- O-vacancy defect near the interface of an amorphous HfO2 film on amorphous In3GaZn2O8, d = 2.5 Å from interface 1 into a-In3GaZn2O8, first shell 3 In / 1 Zn, E_F = E_V (a-In3GaZn2O8), μ ref. O2 molecule: HISS (remark: one site in one model; a lower structure may be missing; not checked against measurements) formation energy of the +2 charge state -1.93 eV
- Pca2₁ Hf0.5Zr0.5O2 with Gd on 12.5% and Nb on 12.5% of the cation sites, 0 GPa, Hf12Zr12Gd4Nb4O64 quasirandom supercell, single configuration: r²SCAN+rVV10 (remark: not checked against measurements; uncertain, as one strain is very soft) isotropic aggregate bulk modulus, (K_V + K_R)/2 189 GPa, Hill-averaged shear modulus 102 GPa
- InGaZnO4 (amorphous, quench rate = 270 K/ps), H atom (of a hydroxyl; nearest O at 0.979 and 2.11 Å; its O has Zn at 2.04 Å (which has 4 O), Zn at 2.08 Å (4 O), Ga at 2.17 Å (3 O)) at interstitial H (charge -1; as a hydroxyl; nearest metals Zn at 2.4 Å, Zn at 2.5 Å, Ga at 2.5 Å, Zn at 2.9 Å and Zn at 3.1 Å): LAK on r²SCAN geometries (remark: such values missed their lab check, which had only other elements; a learned potential made the glass; metals trap two of the electrons, and in HSE06 such forms are almost never as stable as charge +1) ²H quadrupolar coupling constant (C_Q) 0.254 MHz, quadrupolar asymmetry parameter η_Q 0.06
- cleavage of hydrogen from surface-bound SiH2I, with SiHI and H both staying adsorbed, on NbSi2(10-12) terminated by silicon: harmonic transition-state theory on r²SCAN+rVV10//rev-vdW-DF2 (remark: the same calculation in rev-vdW-DF2 missed its lab check on barriers; further bonds break past the saddle) log10 of the reverse rate constant in s⁻¹ at 300 °C, per site at unit coverages 9.4
- aqueous reaction with reactants HF and SiCl(OH)(OSiH3)2 and products HCl and SiF(OH)(OSiH3)2, 1 M in pure H2O, no dissociation, no explicit solvent waters: r²SCAN-D4/SMD//B3LYP-D4 (remark: checked against only a few measurements; the continuum hydrates HF too weakly) free-energy change ΔG from reactants to products at 25 °C -46.3 kJ mol⁻¹
- splitting of chemisorbed SiHCH3 into adsorbed SiCH3 and a hydrogen adatom on Si-terminated C54-type TiSi2(111): optB88-vdW//rev-vdW-DF2 (remark: not checked against measurements) energy of reaction with all species adsorbed separately 0.02 eV
- Σ29 (423)[11-2] symmetric tilt grain boundary in bcc W: DFT-r2SCAN (remark: this method missed its lab check) grain boundary formation energy 2.697 J/m^2, ΔV/A 0.27 Å
- 4H-carborundum in P63mc, iron in an interstitial position (Fe(i)), 4H polytype, -2 charge state, defect concentration 1×10²⁰ cm⁻³, free-carrier scattering neglected: PBEsol (partly with r²SCAN force constants) + T-matrix and Boltzmann transport (remark: the same calculation in r2SCAN missed its lab check on dopants that give free carriers; the defect's scattering is probably a little low; from a small supercell, whose images affect the defect strongly) κ_L (⊥ c, 300 K) 192 W m-1 K-1, c-axis lattice thermal conductivity κ_L at room temperature 172 W m-1 K-1
- wurtzite GaN alloyed with Zn and Nb at 4.17% and 2.08% of the cation sites, respectively, zero pressure, one Ga45Zn2NbN48 SQS, single-domain state: DFT-r2SCAN (remark: not checked against measurements) C11 349 GPa, C12 132 GPa, C13 97 GPa, C33 380 GPa, C44 93 GPa
- Y-doped polar orthorhombic (Pca2_1) Hf0.5Zr0.5O2 with Y on 6.25% of cation sites, compensating vacancies on 1.56% and uncompensated vacancies on 1.56% of the O sites, stress-free, one Hf15Zr15Y2O62 SQS, monodomain, 1 = long axis, 3 = polarization direction with fluorite as the nonpolar reference: DFT-HSE06 (remark: not checked against measurements) C44 86 GPa, C55 73 GPa, C66 112 GPa
- gold in Fm-3m, freestanding 1.24 nm (100) film, 6-atomic-layer film with current flowing along [001] at 300 K: PBEsol on rescaled r²SCAN geometries (remark: not checked against measurements) ballistic electrical conductance per unit width with a rigid -0.2 eV shift of the Fermi level 12.7 G₀/nm, ballistic electrical conductance per unit width with a rigid -0.1 eV shift of the Fermi level 12.6 G₀/nm, ballistic electrical conductance per unit width with a rigid +0.1 eV shift of the Fermi level 12.8 G₀/nm, ballistic electrical conductance per unit width with a rigid +0.2 eV shift of the Fermi level 13.2 G₀/nm
- β-Si3N4(0001) with NH2 and NH coverages of 6.0 and 6.0 nm⁻², etch step (*N)2(*NH)Zr(NH2) + HCl(g) → (*N)2(*NH)ZrCl + NH3(g) (HCl replacing NH2; Zr in place of the reacting Si atom; the site also has a dative bond to *NH), 1.50 nm² surface cell: RPBE//r²SCAN+rVV10 (remark: r2SCAN+rVV10 missed its lab check on barriers; a barrierless path may exist; a higher saddle may lie on the way; the saddle covers only a later part of the step; the saddle covers only part of the step; the saddle may be that of another motion) backward barrier from the surface-bound products 0.40 eV
- the gas-phase reaction CHBr3 → CHBr2 + Br: ωB97M-V//PBE0-D3(BJ) bond dissociation enthalpy at 298 K 242.7 kJ mol⁻¹, Gibbs free energy change of the reaction at 298 K and 1 bar 198 kJ mol⁻¹, Gibbs free energy change of the reaction at 500 K and 1 bar 168 kJ mol⁻¹, Gibbs free energy change of the reaction at 700 K and 1 bar 137 kJ mol⁻¹
- monoclinic ZrO2 in P21/c, Sb on Zr's site: r²SCAN with HSE06 band edges (remark: such peaks were too low in GaN; this method missed its lab check on levels) emission maximum assuming radiative hole capture by a center of charge -1 1.99 eV
- H-transfer step from adsorbed CCHCH2CHCCHCH2CO to the Ir(111) surface, CCHCH2CHCCHCH2CO* → CCHCH2CHCCCH2CO* + H*: r²SCAN+rVV10//rev-vdW-DF2 (remark: not checked against measurements) energy of reaction with all species adsorbed separately -0.01 eV
- bare buckled-dimer Si(100)-p(2×2) surface, band of the symmetric Si-C stretch of CH3 bonded to Si (one mode per cell) at the reacting site after the step SiMe3(NMe2) → SiMe3* + NMe2*, cell area 1.2 nm²: DFT-PBEsol (remark: not checked against measurements; the product may have lower forms; rough, from few k-points) sum of the two in-plane components of the infrared intensity per cell 22 km/mol
- moly disilicide, (2 2 -1) face, C11b structure, unreconstructed, vicinal to (110), third lowest-energy edge termination in PBEsol at midway chemical potentials, whose least coordinated atom is Mo with 5 neighbours, with 1 fewer Si atom per period than the crystal and its terraces would have: LDA on rescaled PBEsol geometries (remark: not checked against measurements) E_vac − E_F 4.2 eV
- the reaction O2* → 2 O* on Rh(111) precovered with 3.0 CH2CHCH2 per nm², 1.01 nm² cell: harmonic transition-state theory on rev-vdW-DF2 (remark: this method missed its lab check on clean surfaces' barriers) log10(k_1/s⁻¹), forward step, T = 200 °C 12.6, log10(k_1/s⁻¹), forward step, T = 300 °C 12.6, log10(k_1/s⁻¹), forward step, T = 400 °C 12.7, log10 of the reverse rate constant in s⁻¹ at 300 °C, per site at unit coverages -9.6
- germanium-I, substitutional gallium impurity (Ga(Ge)), defect charge -1, concentration 1e20 cm⁻³, carrier-phonon scattering not included: r²SCAN + T-matrix and Boltzmann transport (remark: this method missed its lab check on dopants that give free carriers) suppression of the phonon thermal conductivity at room temperature 5.7 %, increase in thermal resistivity at room temperature 0.99 m K/kW
- amorphous phase of In-Ga-Zn-O with 1:1:4 cation stoichiometry, Zn atom (bonded to 4 O; 2.33 Å from the defect) at interstitial H (charge -1; as a hydroxyl; nearest metals Zn at 2.2 Å, Zn at 2.3 Å, In at 2.5 Å, Zn at 2.7 Å and Zn at 2.9 Å): LAK on r²SCAN geometries (remark: such values missed their lab check; a learned potential made the glass; metals trap two of the electrons, and in HSE06 such forms are almost never as stable as charge +1; includes a lasting rearrangement of the glass) ⁶⁷Zn NMR quadrupolar coupling parameter C_Q 25.7 MHz
- gaseous SiEtF3, name: ethyltrifluorosilane: B2GP-PLYP-D3(BJ)//ωB97X-D3(BJ) (remark: not checked against measurements) vertical ionization energy 12.05 eV, ionization energy (adiabatic) 10.80 eV
- amorphous HfO2 film surface with an areal OH density of 6.7/nm², tetrakis(dimethylamido)hafnium adsorbed on a full inhibitor layer of iodoethane (bound by EtI → C2H5* + I*; 1.7 per nm²), less one molecule per cell,, 1.19 nm² supercell: r²SCAN+rVV10 (remark: not checked against measurements; includes a rearrangement of the surface; one patch of a glass that a learned potential made) ΔE_ads for the molecularly adsorbed state (negative = stable) -1.57 eV
- amorphous In-Zn-O with In:Zn = 5:1, In atom (neighbours O at 2.01, 2.04, 2.09 and 2.10 Å; nearest metal In at 3.16 Å; 2.5 Å from the defect) at interstitial H (charge +1; as a hydroxyl; nearest metals In at 2.5 Å, In at 2.7 Å, In at 2.8 Å, In at 2.8 Å and In at 2.9 Å): DFT-r2SCAN (remark: not checked against measurements; a learned potential made the glass; without the cell's charged background, about 0.2 eV higher per unit of positive charge; with the core hole its sign may differ) initial-state contribution to the In 1s binding energy shift from the average over In atoms in the defect-free film 0.14 eV, initial-state In 1s core-level binding energy shift relative to the same atom in the defect-free structure 0.32 eV
- the reaction Al(Me-amd)(CH3)2* → Al(CH3)2* + Me-amd* on Ru(10-11), Me-amd: N,N'-dimethylacetamidinate: harmonic transition-state theory on rev-vdW-DF2 (remark: this method missed its lab check on barriers) log10(k_1/s⁻¹), forward step, T = 200 °C 9.1, log10(k_1/s⁻¹), forward step, T = 300 °C 9.8, log10(k_1/s⁻¹), forward step, T = 400 °C 10.3, log10 of the reverse rate constant in s⁻¹ at 300 °C, per site at unit coverages 5.9, log10 of the reactive uptake coefficient per gas-surface collision at T = 300 °C 0.0